DFT results

Calculations on an O atom (bonded to 1 Ga and 3 Zn; 2.47 Å from the defect) at interstitial H (charge -1; as a hydroxyl; nearest metals Zn at 2.3 Å, Zn at 2.4 Å, Ga at 2.4 Å, Zn at 2.7 Å and Zn at 2.9 Å) in non-crystalline In–Ga–Zn oxide with [In]:[Ga]:[Zn] = 1:3:6 with HSE06 on r2SCAN geometries (remark: such values missed their lab check; a learned potential made the glass; metals trap two of the electrons, and in HSE06 such forms are almost never as stable as charge +1) yield a quadrupole coupling C_Q of ¹⁷O of -1.81 MHz.

With PBEsol, we obtain for the hcp-Os(0001)/hcp-Ru(0001) interface (bottom layer first, strain at most 0.6%, close-packed rows parallel) (remark: the same calculation in r2SCAN missed its lab check; an idealized interface) a work of adhesion (between the lower Os and the upper Ru) of 6.55 J/m².

Calculations on the aqueous half-reaction [Co(C2H3N3)(H2O)5]³⁺ + e⁻ ⇌ [Co(C2H3N3)(H2O)5]²⁺ (ligand, in any protonation state: 1,2,4-triazole) with LC-ωPBE-D3(BJ)/SMD//B3LYP-D4 with no outer waters and a literature proton hydration energy (remark: the same calculation in ωB97M-V/SMD missed its lab check; the method's mean absolute error on like measurements is 0.44 V) yield a standard reduction potential vs SHE of 2.38 V.

Calculations on an O atom (bonded to 2 In and 1 Ga at 1.84 to 2.16 Å) in amorphous InGaO_x (In/Ga = 2/1) (defect-free, melt-quenched sample 1) with r2SCAN (remark: such values missed their lab check; a learned potential made the glass) yield a quadrupole coupling C_Q of ¹⁷O of 5.38 MHz and a field-gradient asymmetry η of 0.61.

With ωB97X-D3(BJ), we obtain for gaseous TaCl4(NHtBu)⁻ (doublet, anion of: (tert-butylamido)tetrachlorotantalum) a zero-point energy of 3.904 eV.

With HSE06, we obtain for N_O-Si_In in bixbyite In2O3 (charge +1, spin 1/2, on the In site with 6 O at a mean 2.19 Å, about C1 symmetry, nucleus: In with 1 N at 2.08 Å and 5 O at 2.16 to 2.48 Å, 2.08 Å from the atom with the most spin) (remark: this charge is never the stable one; the isotropic part lacks core polarization) an isotropic ¹¹⁵In hyperfine coupling a of -260 MHz and an axial ¹¹⁵In hyperfine coupling b (A∥ = a + 2b) of -3.13 MHz.

With r2SCAN+rVV10, we obtain for a shorted capacitor of polar (Pca21) Hf0.5Zr0.5O2 (001) between Ti-ended TiN(111) electrodes (8 cation planes thick, ordered alloy, rock-salt TiN strained to fit the film, abrupt single-domain model, polarization counted from cubic fluorite, with Ti in place of all the outermost cations at its top interface, polarized away from the top interface, at the interface that the polarization points toward) (remark: not checked against measurements; the film became distorted at an interface; the film reconstructed here) a distance from the film's outermost cations to the electrode's first plane of 2.64 Å, a buckling of the electrode's first plane of 0.19 Å, a Bader charge of the nearer half of the electrode of 5.94 e/nm², a mean Bader charge of the film's outermost O of -1.42 e and a greatest height of the film's O beyond its outermost cations of 1.55 Å.

Calculations on a two-atom system of uncharged Si and Rb in free space (lowest electronic state found, unrestricted calculation) with scalar-relativistic r2SCAN yield a net number of unpaired spins (0.5 Å apart) of 3, a net number of unpaired spins (0.6 Å apart) of 5, a net number of unpaired spins (0.7 Å apart) of 3, a net number of unpaired spins (0.8 Å apart) of 3, a net number of unpaired spins (0.9 Å apart) of 3 and a net number of unpaired spins (1 Å apart) of 3.

With r2SCAN-D4//ωB97X-D3(BJ), we obtain for the gas-phase dissociative ionization e⁻ + MoOCl(OtBu) → MoO(OtBu)⁺ + Cl + 2 e⁻ (remark: not checked against measurements) a thermochemical threshold energy at 0 K of 11.87 eV.

Calculations on an O dangling bond (backed by one Si) near the interface of SiO2 on Si0.75Ge0.25(110) strained to Si (5.8 Å into the amorphous SiO2 from interface 1, Fermi level at the VBM of Si0.75Ge0.25, against H2 molecules) with HSE06 (remark: one site in one model; not checked against measurements) yield a formation energy from the H-passivated site (charge 0) of 3.21 eV and a formation energy from the H-passivated site (charge -1) of 2.51 eV.

Calculations on the elementary step *Al(CH3CH(CH2)CH3)(acac) → *Al(CH3CH(CH2)CH3) + *acac on the Al/Ir termination of IrAl(110) (acac: acetylacetonate) with harmonic transition-state theory on optB88-vdW//rev-vdW-DF2 (remark: the same calculation in rev-vdW-DF2 missed its lab check on barriers; the saddle has no imaginary mode on a rigid slab; the surface itself rearranges) yield a log10 of the forward rate constant in s⁻¹ (200 °C) of -0.4, a log10 of the forward rate constant in s⁻¹ (300 °C) of 2.0, a log10 of the forward rate constant in s⁻¹ (400 °C) of 3.7 and a log10 of the backward rate constant in s⁻¹ (300 °C, per site at unit coverages) of 9.3.

Calculations on gaseous H2CS (name: thioformaldehyde) with ωB97X-D3(BJ) yield a C-S distance of 1.597 Å, a C-H distance (center to ligand) of 1.090 Å, a H-C-H angle of 116 degrees and a H-C-S angle of 122 degrees.

Calculations on an In atom (neighbours O at 2.12, 2.12, 2.16, 2.17 and 2.19 Å; nearest metal Zn at 2.99 Å; 4.8 Å from the defect) at an O vacancy (charge +1; the missing O was bonded to 3 In and 1 Zn; nearest metals Zn at 1.8 Å, In at 2.1 Å, In at 2.1 Å, In at 2.9 Å and In at 3.1 Å) in amorphous InZnO_x (In/Zn = 1/1) with LAK on r2SCAN geometries (remark: a learned potential made the glass; it may ionize in a larger cell; this form is never the stable one in HSE06) yield a net s spin on the atom (in its PAW sphere) of 0.002 electrons, a net p spin on the atom (in its PAW sphere) of 0.001 electrons and a net d spin on the atom (in its PAW sphere) of 0.000 electrons.

Calculations on perovskite SrTiO3 with 4 Ca for Sr in 8 formula units (one quasi-random cell, (001) film at +1% biaxial strain, space group Pm, pseudocubic axes a ≤ b) with r2SCAN+rVV10 (remark: not checked against measurements; the perovskite cell's tilts and polarity may come from its cation order; for one orientation of the dopants; omits the quantum motion that keeps real SrTiO3 non-polar; includes local shifts around the defects) yield a mean polar displacement of Ti along a of 0.153 Å, a mean polar displacement of Ti along b of 0.063 Å and a mean polar displacement of Ti along c of 0.000 Å.

With r2SCAN+rVV10, we obtain for an inhibitor layer of trimethylamine (bound by NMe3 → C3H8N* + ½ H2) on Cu (111), bare (1.48 nm² periodic slab, molecular surface concentration 0.7 nm⁻²) (remark: this layer may not form) a work function of 4.20 eV.

Calculations on the reaction SiH4(g) + H* → SiH3* + H2(g) (exchange with a surface group; the molecule's Si atom gives one of its own H atoms to the leaving group, and takes the surface's) at a surface Si atom on H-covered Si(110) (1.25 nm² cell) with HSE06-D3(BJ)//r2SCAN+rVV10 (remark: not checked against measurements) yield an adsorption energy before reaction (negative if bound) of -0.20 eV, a reaction energy (from the separated reactants to the separated products) of -0.19 eV, a reaction energy (from the separated reactants to the adsorbed products, before desorption) of -0.22 eV and a desorption energy of the gaseous product of 0.03 eV.

With ωB97M-V/SMD//B3LYP-D4 with 12 explicit outer waters, we obtain for aqueous [Co(NH2OH)2(H2O)4]²⁺ (octahedral, quartet, ligand bound by 1 O on N and 1 amine N, protonated at O on N and amine N; ligand, in any protonation state: hydroxylamine) a total intrinsic atomic orbital charge on the outer waters of 0.38 e.

Calculations on an antiparallel bilayer of PtS2 in AbC AcB stacking (at +4% biaxial strain, sites lettered from the bottom, anions in capitals) with LDA (remark: not checked against measurements) yield an interlayer spacing between the facing atomic planes of 2.547 Å, an electrostatic potential step (vacuum above minus below) of 124.2 mV, an interlayer shear mode of rigid layers of 22.0 cm-1, an interlayer breathing mode of rigid layers of 37.1 cm-1 and a mean electrostatic potential at the upper layer's atoms minus the lower's of 114.4 mV.

Calculations on a C atom (bonded to 2 H and 2 C; one of 2 alike) of intact adsorbed 3-hexyne on (2×2)-O/Ru(0001) (0.25 ML, hcp hollow) (surface coverage 0.99 nm⁻²) with r2SCAN on r2SCAN+rVV10 geometries yield a Bader charge of C (ground state) of 0.07 e, a Bader charge of C (with the core hole, counting its charge) of -1.09 e and an adsorbate's gain of Bader electrons with the core hole (which overstates the charge transfer) of 0.63.

Calculations on Cl substituting for Al at the (211) twin boundary in θ-CuAl2 (segregant areal density 1.36 nm^-2) with r2SCAN (remark: not checked against measurements; may include another fault beside the boundary) yield a segregation energy from the same sort of site in bulk CuAl2 (negative if bound) (most stable site) of -0.69 eV.

Calculations on an O atom (neighbours Ga at 1.93 Å (which has 5 O), Zn at 1.93 Å (5 O), Zn at 1.96 Å (3 O), In at 2.54 Å (6 O); 2.88 Å from the defect) at interstitial H (charge -1; as H on metal; nearest metals Zn at 1.6 Å, Zn at 1.7 Å, In at 3.2 Å, In at 3.2 Å and Ga at 3.3 Å) in InGaZnO4 in the amorphous state with LAK on r2SCAN geometries (remark: such values missed their lab check; a learned potential made the glass; usually not the lowest form at this charge; the sign means little, as η is near 1) yield a quadrupole coupling C_Q of ¹⁷O of 1.26 MHz and a field-gradient asymmetry η of 0.97.

Calculations on In4 cluster on Mo(110) (lowest-energy 3D or upright configuration) with r2SCAN+rVV10 yield a shortest In-In distance within the cluster of 2.89 Å, a shortest distance to a surface Mo atom of 2.74 Å, a net Bader charge on the cluster of 0.00 e, a net Hirshfeld spin moment on the cluster of 0.0 μB and an adhesion energy against the free cluster frozen in this shape (positive if bound) of 8.30 eV.

With r2SCAN-D4//ωB97X-D3(BJ), we obtain for the gas-phase dissociative ionization e⁻ + SiF3(hfac) → SiF3⁺ + hfac + 2 e⁻ (hfac: hexafluoroacetylacetonato) (remark: not checked against measurements) a thermochemical threshold energy at 0 K of 13.67 eV.

Calculations on an In atom (bonded to 5 O; to 6 O without the defect; 2.67 Å from the defect) at an O vacancy (charge +2; the missing O was bonded to 3 In and 1 Ga; nearest metals In at 2.2 Å, Ga at 2.2 Å, In at 2.4 Å, In at 2.7 Å and Zn at 3.0 Å) in non-crystalline In–Ga–Zn oxide with [In]:[Ga]:[Zn] = 4:1:1 with r2SCAN (remark: not checked against measurements; a learned potential made the glass; includes a lasting rearrangement of the glass; without the cell's charged background, about 0.2 eV higher per unit of positive charge; with the core hole its sign may differ) yield an initial-state In 1s binding-energy shift (relative to its element's mean in the defect-free film) of 0.09 eV and an initial-state In 1s binding-energy shift (relative to the same atom without the defect) of -0.10 eV.

Calculations on the reaction O-TaCl4* + SiH4 → O-TaHCl3* + SiH3Cl (ligand swap with a co-reactant; following O-H* + TaCl5 → O-TaCl4* + HCl; the grafted Ta is bonded to one O and one OH of the surface) on α-cristobalite SiO2(101) terminated by 4.9 non-geminal single silanol groups per nm² (1.63 nm² slab cell) with transition-state theory on rev-vdW-DF2//r2SCAN+rVV10 (remark: not checked against measurements) yield a log10 of the rate constant of crossing the barrier in s⁻¹ (from the adsorbed state, 300 °C) of 3.0 and a log10 of the rate constant of crossing the barrier in s⁻¹ (from the adsorbed state, 400 °C) of 4.3.

Calculations on adsorbed CH2F2 on hydroxylated alpha-Al2O3(0001), 15.3 bridging OH/nm² (molecular adsorption, coverage 0.73 nm⁻²) with HSE06-D3//r2SCAN+rVV10 (remark: not checked against measurements) yield an adsorption energy (negative if bound) of -0.33 eV.

Calculations on CCHCHCHC on Si-terminated Mo3Si(110) with rev-vdW-DF2 yield a shortest bond from adsorbate C to surface Si of 1.87 Å, a shortest bond from adsorbate C to surface Mo of 2.12 Å, a longest C-C bond length within the adsorbate of 1.41 Å and a longest C-H bond length within the adsorbate of 1.10 Å.

Calculations on the reaction Ru(tmm)(CO)3 → Ru(tmm)(CO)2* + CO (Ru(tmm)(CO)3 = tricarbonyl(trimethylenemethane)ruthenium) on (3 NH2 + 1 NH3) per 4 top Al atoms on AlN(0001) (10 Pa gas pressure, 1.00 nm² cell) with transition-state theory on optB88-vdW//r2SCAN+rVV10 (remark: r2SCAN+rVV10 missed its lab check on sticking probabilities; the polar slab has an unscreened field; the saddle may be that of another motion) yield a log10 of the net rate per site in s⁻¹, ignoring competing reactions (150 °C) of -12.6, a log10 of the net rate per site in s⁻¹, ignoring competing reactions (250 °C) of -10.2, a log10 of the net rate per site in s⁻¹, ignoring competing reactions (350 °C) of -8.5 and a log10 of the net rate per site in s⁻¹, ignoring competing reactions (450 °C) of -7.2.

Calculations on the gas-phase release of a singly charged hydrogen cation from WHCl⁺ to form WCl with ωB97M-V//ωB97X-D3(BJ) (remark: not checked against measurements) yield a dissociation energy at 0 K of 8.31 eV.

With CCSD(T)//ωB97X-D3(BJ), we obtain for the gas-phase dissociative ionization e⁻ + SnBr3 → SnBr2 + Br⁺ + 2 e⁻ (remark: not checked against measurements) a thermochemical threshold energy at 0 K of 13.04 eV.

With r2SCAN with HSE06 band edges, we obtain for P_i in m-HfO2 (remark: a lower state may be missing; such peaks were too low in GaN) an emission peak if radiative (hole capture at charge -3) of 2.87 eV.

With PBEsol on HSE06 geometries, we obtain for N on O's site in rutile GeO2 (space group P42/mnm) (charge 0, spin 1/2, about C2v symmetry, nucleus: Ge with 5 O at 1.86 to 1.92 Å and 1 N at 1.91 Å, 1.91 Å from the atom with the most spin, mean of 2 alike) (remark: the isotropic part lacks core polarization) an isotropic ⁷³Ge hyperfine coupling a of 17.9 MHz and an axial ⁷³Ge hyperfine coupling b (A∥ = a + 2b) of 0.37 MHz.